[r2SCAN+rVV10 with HSE06 band edges] monolayer GaS on TaSe2 (remark: this method failed a lab check: a barrier's change between two contacts, against spectra): n-SBH = 1.90 eV, p-SBH = 1.38 eV
[r2SCAN+rVV10 with HSE06 band edges] Fe3Si(111)/BaF2(111) (remark: this method failed a lab check: a barrier's change between two metals on one substrate): n-SBH = 2.18 eV, p-SBH = 6.66 eV
[r2SCAN+rVV10] Pm-3m KMgF3(100) on Fd-3m Si(100): work of interfacial separation = 0.468 J m⁻², minimum interfacial distance = 2.49 Å, dipole potential step across the interface = -1.04 eV
[r2SCAN+rVV10] film of LaN(100) on SiGe(110): work of interfacial separation = 1.35 J m⁻², minimum interfacial distance = 1.71 Å, dipole potential step across the interface = -2.48 eV
[HSE06 + SOC] Al0.6875In0.3125P/GaP0.1875As0.8125 interface grown on GaAs(001): CBM of GaP0.1875As0.8125 relative to Al0.6875In0.3125P = 0.102 eV, VBM of Al0.6875In0.3125P relative to GaP0.1875As0.8125 = -0.729 eV, calculated energy gap of Al0.6875In0.3125P = 2.09 eV, calculated energy gap of GaP0.1875As0.8125 = 1.46 eV
[r2SCAN+rVV10] P-4m2 AlInP2(100) [zincblende (110)] on Pbam Ca2SnO4(010), fit 3: work of interfacial separation = 2.22 J m⁻², minimum interfacial distance = 1.79 Å, dipole potential step across the interface = 0.481 eV
[r2SCAN+rVV10 with HSE06 band edges] fcc Co(100)/BaCO3(101) (remark: this method failed a lab check: a barrier's change between two metals on one substrate): n-SBH = 2.75 eV, p-SBH = 3.52 eV
[r2SCAN+rVV10] film of Si(110) on AlSb(110): work of interfacial separation = 1.71 J m⁻², minimum interfacial distance = 2.40 Å, dipole potential step across the interface = 0.439 eV
[r2SCAN+rVV10] film of Al(100) on WO3(001) (remark: this method failed a lab check: work of separation): work of interfacial separation = 1.44 J m⁻²
[r2SCAN+rVV10] film of PtSi(101) on GeF2(011) (remark: this method failed a lab check: work of separation): work of interfacial separation = 0.715 J m⁻²
[r2SCAN+rVV10 with HSE06 band edges] SiC(110) (F-43m) on a BP(110) substrate: VBM of SiC relative to BP = -1.66 eV, CBM of SiC relative to BP = -1.39 eV
[r2SCAN+rVV10] film of cubic TaN(100) on TiN(100), coincidence cell 2: work of interfacial separation = 1.56 J m⁻², minimum interfacial distance = 1.99 Å, work function difference (TaN minus TiN) = 0.955 eV
[r2SCAN+rVV10] film of Ni3S2(01-12) on CsCl(110): minimum interfacial distance = 2.31 Å, dipole potential step across the interface = 2.59 eV
[r2SCAN+rVV10 with HSE06 band edges] MoS2/PtTe2 van der Waals heterostructure: CBM of MoS2 relative to PtTe2 = -0.178 eV
[r2SCAN+rVV10 with HSE06 band edges] Pt(111) on CdF2(110) (fluorite structure): n-SBH = 1.77 eV
[r2SCAN+rVV10] film of Co2Si(100) on HfSe3(10-1), coincidence cell 3 (remark: this method failed a lab check: work of separation): work of interfacial separation = 2.63 J m⁻²
[HSE06 + SOC] Ge0.875Si0.125/Ge0.40625Si0.59375 interface grown on Si(001): CBM of Ge0.40625Si0.59375 relative to Ge0.875Si0.125 = -0.194 eV, VBM of Ge0.875Si0.125 relative to Ge0.40625Si0.59375 = 0.491 eV, calculated energy gap of Ge0.875Si0.125 = 0.534 eV, calculated energy gap of Ge0.40625Si0.59375 = 0.831 eV
[r²SCAN] antiperovskite Ti3TlC: K_0 = 155 GPa
[r2SCAN+rVV10] film of ScAl3(110) on YScO3(001) (remark: this method failed a lab check: work of separation): work of interfacial separation = 2.13 J m⁻²
[r2SCAN+rVV10] film of Ge4As2Te7(0001) on BaSe3(101): work of interfacial separation = 0.376 J m⁻², minimum interfacial distance = 3.18 Å, dipole potential step across the interface = 0.474 eV
[r²SCAN] V3Si on an InGaP2(001) substrate: γ_int = 0.0640 J m⁻²
[r2SCAN+rVV10] film of In(101) on HoRh(110): work of interfacial separation = 2.00 J m⁻², minimum interfacial distance = 2.64 Å, work function difference (In minus HoRh) = 0.251 eV
[r2SCAN+rVV10] P6/mmm YSi2(10-10) on Pnma Sb2Se3(100): minimum interfacial distance = 2.91 Å, dipole potential step across the interface = 0.228 eV
[r²SCAN] Nb3Hf/ZrO2 gate stack (remark: a learned potential made the glass; this method failed a lab check: effective work function on HfO₂): effective work function of the metal on the dielectric = 3.88 eV